First-principles data

LAK predicts that TaTi2C2Si [P-6m2, hexagonal] ([11-20] axis strained uniaxially by +1.6%) has a density of states within about 0.4 eV of the Fermi energy of 0.343 states/eV per atom.

LAK gives Mo6SbS8 [R-3, rhombohedral] a density of states within about 0.4 eV of the Fermi energy of 0.334 states/eV per atom.

WC gives HfSi5C3Ge3 [Pm, monoclinic] a density of states within about 0.4 eV of the Fermi energy of 0.298 states/eV per atom.

r2SCAN gives FeCo2NiSi8 [P4/mmm, tetragonal] (4 GPa) a density of states within about 0.4 eV of the Fermi energy of 0.345 states/eV per atom.

r2SCAN gives RbLuAg8Sb4 [C2/m] a density of states within about 0.4 eV of the Fermi energy of 0.183 states/eV per atom.

PBE predicts that HfTiTa2Si8 [Pm, monoclinic] ((001) in-plane biaxial strain of -2.4%) has a density of states within about 0.4 eV of the Fermi energy of 0.406 states/eV per atom, an E(ε) − E(0) of 17.54 meV atom⁻¹ and an average of the two in-plane principal stresses (tension taken as positive) of -8.059 GPa.

r2SCAN predicts that MgTi4O8 [R-3m] (+0.8% biaxial strain in the (0001) plane) has a density of states within about 0.4 eV of the Fermi energy of 0.327 states/eV per atom, an E(ε) − E(0) of 1.323 meV atom⁻¹ and an average of the two in-plane principal stresses (tension taken as positive) of 2.687 GPa.

PBE predicts that Hf2Ta3V2C7 [R3m, rhombohedral] ((0001) in-plane biaxial strain of +2.4%, no out-of-plane cell relaxation) has a density of states within about 0.4 eV of the Fermi energy of 0.354 states/eV per atom.